* trigonal Cs$_3$Ta$_2$As$_4$O$_{12}$Cl [P$\bar{3}$]: DFT (r2SCAN) shear modulus 17 GPa, Young's modulus 41 GPa